With HSE, we obtain for Al_i in ZnTe (remark: a lower state may be missing; the guest may have taken a host atom's site; spin-orbit coupling matters here, and is left out; a charge may not be stable; this method missed its lab check) a (-/+) transition level above the valence band of 2.28 eV and a (-/+) transition level below the conduction band of 0.04 eV. With DD-r2SCAN, we obtain for Li_Ga in GaP (ground-state configuration in each charge state) (remark: not checked against measurements) a (2-/-) double acceptor level above the valence band of 0.48 eV, a pressure coefficient of ε(-1/-2) − EV of -6 meV/GPa and a d[EC − ε(-1/-2)]/dP of -12 meV/GPa. In the lab, Si (Fd-3m) shows a defect level above the valence band of 0.17 eV (for Al, interstitial Al, tetrahedral site, double donor (+/++), approximate, DLTS and EPR). Calculations on Al_i in Si (M_tot = 1 μ_B at q = +2, M_tot = 0 μ_B at q = +1) with DD-r2SCAN yield a (+/2+) double donor level above the valence band of 0.20 eV and a (+/2+) double donor level below the conduction band of 0.94 eV. With HSE, we obtain for Mo-site Rh in free-standing 2H-MoTe2 single layer (remark: such values missed their lab check) a (-/0) acceptor level above the valence band of 1.03 eV, a (-/0) acceptor level below the conduction band of 0.54 eV and an ε(0/-1) vs. vacuum of -4.19 eV. With dielectric-dependent range-separated hybrid r2SCAN, we obtain for Se_Pd in free-standing monolayer penta-PdSe2 (remark: such values missed their lab check) a (0/+) donor level above the valence band of 0.26 eV, a (0/+) donor level below the conduction band of 2.54 eV, an ε(+1/0) vs. vacuum of -6.04 eV, a (-/0) acceptor level above the valence band of 2.64 eV, a (-/0) acceptor level below the conduction band of 0.16 eV and an ε(0/-1) vs. vacuum of -3.66 eV. With r2SCAN+rVV10, we obtain for O vacancy in freestanding monolayer SnO (remark: such values missed their lab check) a (0/+) donor level above the valence band of 1.19 eV, a (0/+) donor level below the conduction band of 2.22 eV, an ε(+1/0) vs. vacuum of -4.66 eV, a (-/0) acceptor level above the valence band of 2.97 eV, a (-/0) acceptor level below the conduction band of 0.44 eV and an ε(0/-1) vs. vacuum of -2.88 eV. With r²SCAN, we obtain for C_i in AlN (total magnetic moment 1 μB for q = -1 and 0 μB for q = -2, metastable configuration at q = -2) (remark: this method missed its lab check) a (2-/-) double acceptor level above the valence band of 4.10 eV and a (2-/-) double acceptor level below the conduction band of 0.81 eV. With r2SCAN with HSE06 band edges, we obtain for B_F in trigonal YOF (remark: the carriers may be the host's own; a charge may not be stable; the host's gap may be too narrow) a (3-/2-) triple acceptor level above the valence band of 5.87 eV and a (3-/2-) triple acceptor level below the conduction band of 0.77 eV. Calculations on molybdenum on the boron site in freestanding monolayer h-BN with r2SCAN+rVV10+SOC (remark: the electrons may not be bound; such values missed their lab check) yield a (-/0) acceptor level above the valence band of 4.59 eV and an ε(0/-1) vs. vacuum of -1.45 eV. Calculations on Sn on Bi's site in free-standing monolayer BiOCl with HSE (remark: one charge is never the lowest in HSE06 (negative U); such values missed their lab check) yield a (0/+) donor level above the valence band of 2.49 eV, a (0/+) donor level below the conduction band of 1.28 eV, an ε(+1/0) vs. vacuum of -5.69 eV, a (-/0) acceptor level above the valence band of 1.87 eV, a (-/0) acceptor level below the conduction band of 1.90 eV and an ε(0/-1) vs. vacuum of -6.31 eV. With DD-PBE0 on r2SCAN geometries, we obtain for an excess Co atom in non-crystalline GeSe2 (cell average, taking the minimum-energy configuration from each cell) (remark: not checked against measurements; a learned potential made the glass; the guest binds to a flaw of the glass in some cells; charge or spin leaves the guest in some cells) a (-/0) acceptor level above the valence band of 1.53 eV. Calculations on interstitial Au in 3C-SiC [F-43m] with r2SCAN with HSE06 band edges + a hydrogenic model with r2SCAN's band mass (remark: a lower state may be missing; spin-orbit coupling matters here, and is left out; less sure for a partly filled d or f shell) yield a (0/+) donor level above the valence band of 2.19 eV and a (0/+) donor level below the conduction band of 0.04 eV. With HSE, we obtain for Al_Ge in quartz-type GeO2 (ground-state configuration in each charge state) (remark: not checked against measurements) a (0/+) donor level above the valence band of 0.53 eV, a pressure coefficient of ε(+1/0) − EV of 0 meV/GPa and a d[EC − ε(+1/0)]/dP of 56 meV/GPa. With rev-vdW-DF2, we obtain for N2 on Se's site in free-standing monolayer 2H-WSe2 (remark: the same atoms are lower as another defect; such values missed their lab check) a (2-/-) double acceptor level above the valence band of 2.12 eV, a (2-/-) double acceptor level below the conduction band of -0.52 eV and an ε(-1/-2) vs. vacuum of -3.19 eV. With r2SCAN with HSE06 band edges, we obtain for W on Zr's site in ZrO2 [Pca21] (remark: spin-orbit coupling matters here, and is left out; less sure for a partly filled d or f shell; the host's gap may be too narrow) a (+/2+) double donor level above the valence band of 3.13 eV, a (+/2+) double donor level below the conduction band of 2.37 eV, a (0/+) donor level above the valence band of 3.41 eV, a (0/+) donor level below the conduction band of 2.09 eV, a (-/0) acceptor level above the valence band of 4.66 eV and a (-/0) acceptor level below the conduction band of 0.84 eV. With dielectric-dependent range-separated hybrid r2SCAN, we obtain for a vacancy of Pt beside a vacancy of Se in free-standing monolayer 1T-PtSe2 (remark: such values missed their lab check) a (0/+) donor level above the valence band of 0.64 eV, a (0/+) donor level below the conduction band of 1.84 eV, an ε(+1/0) vs. vacuum of -5.80 eV, a (-/0) acceptor level above the valence band of 1.79 eV, a (-/0) acceptor level below the conduction band of 0.68 eV and an ε(0/-1) vs. vacuum of -4.65 eV. With r2SCAN with HSE06 band edges, we obtain for interstitial Ni in zinc-blende ZnSe [F-43m] (remark: a lower state may be missing; less sure for a partly filled d or f shell; the host's gap may be too narrow) a (+/2+) double donor level above the valence band of 0.39 eV, a (+/2+) double donor level below the conduction band of 2.03 eV, a (0/+) donor level above the valence band of 1.36 eV and a (0/+) donor level below the conduction band of 1.06 eV. Calculations on Si on Hf's site in HfZrO4 [P-1] (an ordered alloy) with r2SCAN with HSE06 band edges (remark: the host's gap may be too narrow; the carriers probably lie mostly on the host's atoms) yield a (-/0) acceptor level above the valence band of 4.59 eV and a (-/0) acceptor level below the conduction band of 0.79 eV. With HISS, we obtain for the Ga_Si–H_i center in alpha-quartz SiO2 (M_tot = 0 μ_B at q = 0, M_tot = 1 μ_B at q = -1) (remark: it has rearranged away from the named sites; one charge is never the lowest (negative U); this method missed its lab check) a (-/0) acceptor level above the valence band of 8.18 eV and a (-/0) acceptor level below the conduction band of 0.79 eV. With HSE, we obtain for interstitial Cu in ferroelectric LiNbO3 [R3c] (remark: a lower state may be missing; less sure for a partly filled d or f shell; a charge may not be stable; an unsure finite-size correction; the carriers may be the host's own; the host's gap is unsure; the guest may have taken a host atom's site; this method missed its lab check) a (4+/5+) transition level above the valence band of 0.16 eV and a (4+/5+) transition level below the conduction band of 5.07 eV. With DD-RSH-CAM, we obtain for B_O in o-HfO2 [Pca21, #29] (at the 4a Wyckoff position with 3 Hf + 1 O neighbours, average distance 2.21 Å) (remark: a charge may not be stable) a (2+/3+) triple donor level above the valence band of 4.55 eV, a (2+/3+) triple donor level below the conduction band of 2.55 eV, a (+/2+) double donor level above the valence band of 4.66 eV, a (+/2+) double donor level below the conduction band of 2.44 eV, a (0/+) donor level above the valence band of 4.85 eV and a (0/+) donor level below the conduction band of 2.25 eV. With r2SCAN with HSE06 band edges + a hydrogenic model with r2SCAN's band mass, we obtain for Ge_Ga in ZnInGaO4 [R3m, #160] (remark: the host's gap may be too narrow; this method missed its lab check) a (0/+) donor level above the valence band of 3.00 eV and a (0/+) donor level below the conduction band of 0.03 eV. With HSE06 on r2SCAN geometries, we obtain for an excess Y atom in non-crystalline Si3N4 (cell average, taking the minimum-energy configuration from each cell) (remark: not checked against measurements; a learned potential made the glass; the guest binds to a flaw of the glass in some cells; an electronic state is unsure; charge or spin leaves the guest in some cells) a (0/+) donor level above the valence band of 2.92 eV. Calculations on H on S's site in 2H-WS2 [P63/mmc] with G0W0 from r2SCAN + r2SCAN+rVV10 relaxation energies (remark: not converged with the cell's size; not checked against measurements) yield a (0/+) donor level above the valence band of 0.30 eV and a (-/0) acceptor level above the valence band of 1.05 eV. With r²SCAN, we obtain for the As_C–V_C center in C [Fd-3m, #227] (ground-state configuration in each charge state) a (-/0) acceptor level above the valence band of 0.98 eV, a pressure coefficient of ε(0/-1) − EV of -1 meV/GPa and a d[EC − ε(0/-1)]/dP of 6 meV/GPa. Calculations on P_i in ordered In0.125Al0.875N [Cm, #8] (chemically ordered alloy) with HSE (remark: a lower state may be missing; the host's gap may be too narrow; this method missed its lab check) yield a (+/3+) transition level above the valence band of 1.98 eV, a (+/3+) transition level below the conduction band of 2.57 eV, a (0/+) donor level above the valence band of 2.09 eV, a (0/+) donor level below the conduction band of 2.46 eV, a (-/0) acceptor level above the valence band of 3.14 eV and a (-/0) acceptor level below the conduction band of 1.41 eV. Calculations on nitrogen incorporated in place of oxygen in the amorphous In2O3 network (O site originally coordinated by four In atoms at 2.12, 2.15, 2.17 and 2.47 Å) with HSE (remark: a learned potential made the glass; not checked against measurements, and a related check on crystals missed; one site in one model; includes a lasting rearrangement of the glass) yield a (-/+) transition level above the valence band of 1.91 eV. With dielectric-dependent range-separated hybrid r2SCAN, we obtain for substrate-free 1L-GaSe with one adsorbed Au atom (remark: such values missed their lab check) a (0/+) donor level above the valence band of 1.50 eV, a (0/+) donor level below the conduction band of 2.24 eV, an ε(+1/0) vs. vacuum of -5.30 eV, a (-/0) acceptor level above the valence band of 2.99 eV, a (-/0) acceptor level below the conduction band of 0.74 eV and an ε(0/-1) vs. vacuum of -3.80 eV. Calculations on substitutional defect Te_Se in an unsupported 1T-ZrSe2 sheet one monolayer thick with r2SCAN+rVV10 (remark: the carrier is lower when delocalised; such values missed their lab check) yield a (0/2+) transition level above the valence band of -0.43 eV, a (0/2+) transition level below the conduction band of 1.27 eV and an ε(+2/0) vs. vacuum of -6.41 eV. With dielectric-dependent range-separated hybrid r2SCAN, we obtain for the Sn-vacancy defect in suspended monolayer SnS with the puckered, black-phosphorus-like structure (remark: such values missed their lab check) a (2-/0) transition level above the valence band of 1.53 eV, a (2-/0) transition level below the conduction band of 1.55 eV and an ε(0/-2) vs. vacuum of -4.14 eV. With HSE, we obtain for S-site Sb in free-standing 2H-MoS2 single layer (remark: such values missed their lab check) a (-/0) acceptor level above the valence band of 0.94 eV, a (-/0) acceptor level below the conduction band of 1.28 eV and an ε(0/-1) vs. vacuum of -5.43 eV. With DD-r2SCAN, we obtain for Ni on La's site in hexagonal La2O3 [P-3m1] (in its lowest form at each charge) (remark: not checked against measurements) a (-/0) acceptor level above the valence band of 2.02 eV, a pressure coefficient of ε(0/-1) − EV of 6 meV/GPa and a d[EC − ε(0/-1)]/dP of -3 meV/GPa.